formula; space group; case; functional; remark; result
polar orthorhombic (Pca21) HfO2 with Sc on 6.25% of the cation sites and compensating vacancies on 1.56% of the O sites; -; (111) film at +1% biaxial strain, one quasi-random Hf30Sc2O63 cell, single domain, axis 1 the long one and 3 along the polarization as counted from fluorite; DFT-PBEsol; not checked against measurements; effective thin-film piezoelectric coefficient d33,f (substrate-clamped, along the surface normal) -0.69 pm/V
P42/nmc tetragonal Hf0.5Zr0.5O2, Gd on 6.25% of cation sites, compensating O vacancies on 1.56% of O sites; -; film constrained in plane to the (001) net of the polar phase, biaxially strained by -2%, own lowest-energy orientation, alloy modeled by one Hf15Zr15Gd2O63 SQS; DFT-r2SCAN; "the same calculation in r2SCAN+rVV10 missed its lab check; the tetragonal cell has distorted in this method"; relative energy with respect to the ferroelectric Pca2_1 film 10.5 meV per formula unit
gaseous OsI; -; name: osmium monoiodide; r2SCAN-D4//ωB97X-D3(BJ); "not checked against measurements; includes a large, rough spin-orbit shift; an electronic state is unsure; not a one-electron transition, so may not be a spectrum's first strong band"; vertical ionization potential 8.22 eV
substitutional F at the Ti site 5.1 Å below the Si/Ti-terminated Ti5Si3(0001) surface; -; fluorine relaxes away from the ideal site; r2SCAN+rVV10 on rescaled rev-vdW-DF2 geometries; "the same calculation in rev-vdW-DF2 missed its lab check on pure metals; the slab may have a lower magnetic state"; E_sub (F from HF(g) − ½H2(g), Ti to Ti(s)) 1.49 eV
amorphous InGaZnO4; -; "O atom (bonded to 1 In, 1 Ga and 1 Zn; 2.50 Å from the defect) at an O vacancy holding two H (charge +2; as one H on metal and a hydroxyl; the missing O was bonded to 1 In, 1 Ga and 1 Zn; nearest metals Zn at 1.9 Å, Ga at 2.0 Å, In at 2.5 Å, Ga at 2.7 Å and Ga at 3.1 Å)"; DFT-r2SCAN; "not checked against measurements; a learned potential made the glass; without the cell's charged background, about 0.2 eV higher per unit of positive charge; with the core hole its sign may differ"; "O 1s binding energy shift in the initial-state approximation, relative to the O mean in the pristine film -0.14 eV; change in the atom's initial-state O 1s binding energy on introducing the defect -0.01 eV"
bare bixbyite In2O3(111); -; ligand transfer O* + BF3 → O-BF2* + F*, which hands F to a top In atom (originally bonded to 5 O), 1.78 nm² cell; HSE06-D3(BJ)//r2SCAN+rVV10; "not checked against measurements; the ligand ends on another atom"; "forward activation barrier starting from the adsorbed reactant 0.54 eV; apparent activation barrier relative to the separated reactants -1.35 eV; reverse activation energy 0.20 eV"
gas-phase dissociative ionization e⁻ + AlCl2(NMe2) → AlCl(NMe2) + Cl⁺ + 2 e⁻; -; -; CCSD(T)//ωB97X-D3(BJ); not checked against measurements; 0 K thermochemical threshold energy 18.00 eV
isolated neutral B–Bi diatomic system; -; vs. E_cm, classical scattering on the repulsive part of V(r), lowest state found; scalar-relativistic LDA; not checked against measurements; "transport cross section at 100 eV 2.89 Å²; transport cross section at 300 eV 1.67 Å²; transport cross section at 1000 eV 0.809 Å²; transport cross section at 3000 eV 0.365 Å²"
gas-phase dissociation SbMe2(NHMe)⁻ → SbMe(NHMe)⁻ + CH3; -; -; ωB97M-V//ωB97X-D3(BJ); "not checked against measurements; the ion is at best metastable"; energy of dissociation at 0 K 0.86 eV
loss of Br⁻ from ZrBr4 on gas-phase electron attachment to leave neutral ZrBr3; -; -; CCSD(T)//ωB97X-D3(BJ); not checked against measurements; 0 K thermochemical threshold energy 0.93 eV
Y_Hf point defect in Pca21-HfO2, located at the 90° domain wall (head-to-tail configuration, wall plane (011)); -; twin by axis permutation (a,c,b), exchanging b and c, net defect charge -1, position (0.5, 0.5, 0) in the nonpolar prototype cell, A_wall = 74 Å² per defect; HSE06 on r2SCAN+rVV10 geometries; "not checked against measurements; the periodic cell distorts the wall's potential step; the wall slides freely from some places; uncorrected for its images' field, which can attract the wall"; energy of attraction between the defect and the domain wall (negative if they repel) 0.085 eV
a 5-atom Au cluster on Ir(111); -; lowest heaped or upright form; r2SCAN+rVV10; -; "shortest intracluster Au–Au distance 2.73 Å; shortest adsorbate–Ir(surface) distance 2.69 Å; Bader charge transfer from the cluster to the support (positive when the cluster loses electrons) -0.31 e; net spin magnetization of the cluster by Hirshfeld partitioning 0.0 μ_B; cluster–support adhesion energy, E_adh (gas-phase cluster fixed in the adsorbed geometry as reference, positive for binding) 10.00 eV"
Bi7Cu4S12; C2/m; r²SCAN geometry, b < c < a setting; DFT-HSE06; -; v_F (Fermi-surface average) 5.90 ×10⁵ m/s
gaseous SeHBr⁺; -; doublet, cation of: bromohydridoselenium; ωB97X-D3(BJ); -; "Se–H distance 1.479 Å; Se–Br distance 2.202 Å; angle Br-Se-H 96 deg"
cobalt disilicide; -; close-packed step with a triangular microfacet (type B) between (111) terraces, structure: fluorite (C1), reconstruction: none, terrace termination: full Si-Co-Si layer, step height: one layer, vicinal surface: (553), terrace width: 14.1 Å, edge termination: third lowest in PBEsol energy at mid-range μ, least coordinated atom: Co (CN 4), Si deficiency relative to bulk and terraces: 1 per period; RPBE on rescaled PBEsol geometries; such dipoles came out smaller than the few measured ones; step dipole per period along the edge (positive values lower the work function) 0.537 D
monoclinic HfO2; P21/c; P on O's site, on the O site with 3 Hf neighbours at a mean 2.08 Å, net spin 0 μB at charge +5 and 1 μB at charge +4, in a metastable form at charge +4; DD-r2SCAN; "it has rearranged away from the named sites; one charge is never the lowest (negative U); the host also self-traps holes; such values missed their lab check"; "vertical emission energy for radiative hole capture at charge state +4 0.85 eV; vertical photoionization energy for hole emission from charge state +5 4.89 eV"
silanol-terminated SiO2 (α-cristobalite, (101) face) with 4.9 single ≡Si–OH sites per nm²; -; "Hf atom (in C6H21HfN3O4Ta; bonded to 3 N and O) of the adsorbed product of the step Ta-O-H* + Hf(NMe2)4 → Ta-O-Hf(NMe2)3* + HNMe2 (earlier: TaCl5 binds at O-H and loses Cl as HCl, then H2O replaces the grafted group's Cl with OH, releasing HCl (four times)), adsorbate coverage of 0.61 per nm²"; HSE06 ΔSCF on r2SCAN+rVV10 geometries; "not checked against measurements; the product may have lower forms; less sure for a transition metal in a compound"; XPS chemical shift of Hf 4f7/2 with respect to Hf bonded to 4 N in TDMAHf vapor 0.44 eV
bcc W Σ3[1-10](22-1)/(001) ATGB; -; -; DFT-r2SCAN; -; radius of the largest interstitial hole, to the nearest nucleus 2.15 Å
H-terminated Si(111) (one H per surface Si atom); -; etch step (*Si)SiI3 + HF(g) + H2O(g) → *SiH + H2O(g) + SiI3F(g) (HF breaking the last Si-Si back bond, with H2O as the proton's relay), in-plane cell area of 1.15 nm²; r2SCAN+rVV10; not checked against measurements; "E_coads (both molecules before reaction, negative when bound) -0.84 eV; reaction energy from separated reactants to separated products -0.92 eV; ΔE_rxn from isolated reactants to adsorbed products (before desorption) -1.44 eV; combined desorption energy of the two volatile products 0.51 eV"
amorphous 1:1:4 indium-gallium-zinc oxide; -; "Zn atom (bonded to 4 O; 3.26 Å from the defect) at interstitial H (charge -1; as a hydroxyl; nearest metals Zn at 2.2 Å, Zn at 2.7 Å, In at 2.7 Å, Zn at 2.7 Å and Zn at 2.8 Å)"; DFT-r2SCAN; "not checked against measurements; a learned potential made the glass; it may ionize in a larger cell; metals trap two of the electrons, and in HSE06 such forms are almost never as stable as charge +1; without the cell's charged background, about 0.2 eV higher per unit of positive charge; with the core hole its sign may differ"; "Zn 1s binding energy shift in the initial-state approximation, relative to the Zn mean in the pristine film -0.42 eV; change in the atom's initial-state Zn 1s binding energy on introducing the defect -0.27 eV"
V grown pseudomorphically on Mo(110); -; 1 ML thick; r2SCAN+rVV10; -; "surface work function 4.49 eV; minimum first-layer–substrate Mo distance 2.53 Å; Bader charge per atom in the first layer 0.25 e; absolute Hirshfeld spin moment per atom of the top layer 0.77 μ_B; top-layer d-band centroid relative to the Fermi energy 0.61 eV"
an isolated pair of neutral Ne and Si atoms; -; lowest electronic state found, positive if the Si end is positive; scalar-relativistic r2SCAN; -; "μ at 2.4 Å separation -0.69 D; μ at 2.6 Å separation -0.45 D; μ at 2.8 Å separation -0.29 D"
In-doped wurtzite AlN (25% of cations replaced), dopants in full columns along [0001]; -; mechanically free, Al36In12N48 cell, homogeneous polarity inversion along the layered hexagonal pathway; DFT-PBEsol; not checked against measurements; "polarization switching barrier 325.9 meV per formula unit; reaction energy of polarization switching, E_final − E_initial, without dopant rearrangement -0.2 meV per formula unit; ferroelectric polarization P_s along c, half of the total reversal 2P_s 126.9 μC cm⁻²"
reaction Ru(dmbd)(CO)3* → Ru(dmbd)(CO)2* + CO* on Ru(0001) precovered with 1.3 dmbd per nm²; -; 1.59 nm² cell, dmbd: 2,3-dimethylbutadiene; harmonic transition-state theory on optB88-vdW//rev-vdW-DF2; "the same calculation in rev-vdW-DF2 missed its lab check on clean surfaces' barriers; a ligand is bound by another atom than usual; may be too fast, as any rise to the separated fragments isn't counted"; "log10 of the rate constant of the forward reaction in s⁻¹ at 200 °C 12.9; log10 of the rate constant of the forward reaction in s⁻¹ at 300 °C 13.0; log10 of the rate constant of the forward reaction in s⁻¹ at 400 °C 13.1"
layered hexagonal (held flat) AlN with La on 16.7% of the cation sites; -; clamped to the wurtzite phase's (0001) plane at +3% biaxial strain, one quasi-random Al40La8N48 cell; DFT-r2SCAN; not checked against measurements; "lattice constant a 3.348 Å; unit-cell parameter c 4.803 Å"
wurtzite indium nitride; -; nitrogen-site oxygen (O_{N}); DFT-r2SCAN; -; "closest oxygen–indium distance, charge state +1 2.23 Å; off-centre displacement of the O atom at charge +1 0.01 Å"
antipolar Pbca phase of HfO2 with Ni substituted on 6.25% of the cation sites and 3.12% of the O sites vacant for charge compensation; -; no applied stress, one SQS realization with cell contents Hf30Ni2O62; HSE06 on r2SCAN+rVV10 geometries; not checked against measurements; computed band-gap energy (counting any defect levels) 4.43 eV
HfSiO4; I41/amd; N on O's site next to interstitial H, charge +2, C1 symmetry; HSE06 at r2SCAN's lattice; -; "H···O distance from the defect H atom to the nearest acceptor it points toward 1.965 Å; bond length r(N–H) in the defect centre 1.027 Å"
rutile TiO2 with 1 Ti replaced by La and 1 O by Cl in a supercell of 8 formula units; -; stress-free Imm2 phase, lowest-energy configuration sampled, parent rutile axes ordered a ≤ b; DFT (LDA); "the same calculation in r2SCAN+rVV10 missed its lab check; the cell is polar, so this may be a frozen ferroelectric's response; undoped rutile TiO2 comes out much too soft"; "soft-mode frequency along the a axis 22 cm^-1; soft-mode frequency along the b axis 22 cm^-1; soft-mode frequency ω_s in the c direction 212 cm^-1; proportion of the ionic dielectric response along a arising from the soft phonon 0.17; Δε_soft/ε_ion along b 0.17; relative contribution of the soft mode to the lattice dielectric constant along c 0.25"
Mo(110) with a terrace F density of 0.9 per nm²; -; etch step *MoOF2 + *F → MoOF3(g) (the Mo is an adatom, and takes F from the terrace), cell area 1.12 nm²; r2SCAN+rVV10; "not checked against measurements; a structure isn't fully relaxed; the open-shell product is less sure"; "reaction energy including product desorption 4.71 eV; E_des(product) 4.32 eV; desorption energy of the gas-phase product from its most stable adsorbed configuration found 4.48 eV"
amorphous Ta2O5 with 4.7 OH per nm²; -; "reaction Ru(tmm)(CO)3 → Ru(tmm)(CO)2* + CO (Ru(tmm)(CO)3 = tricarbonyl(trimethylenemethane)ruthenium) at a full inhibitor layer of trimethoxy(propyl)silane (bound by Si(nPr)(OMe)3 + H* → SiC5H13O2* + CH4O; 1.6 per nm²), 1.27 nm² cell"; r2SCAN+rVV10; "an unconfirmed saddle; one patch of a glass that a learned potential made; the slab has a lower form"; "Ru–O distance of the forming or breaking bond in the activated complex 2.71 Å; Ru–C distance of the forming or breaking bond in the activated complex 2.65 Å"
(100)-oriented HfF4 surface; -; reaction Hf(HCOO)2* + 2 F* → Hf vacancy + HfF2(HCOO)2(g) at a top Hf atom (originally bonded to 6 F), cell area 1.52 nm²; ωB97M-V//r2SCAN+rVV10; not checked against measurements; energy to desorb the etch product 4.78 eV